DFT results

At the DFT-LDA level, C₄Si₃Ta [#156] shows a mean atomic volume of 11.1 Å3/atom.

At the EAM (force field) level, WCoCu [P3112] shows a mean atomic volume of 13.1 Å3/atom.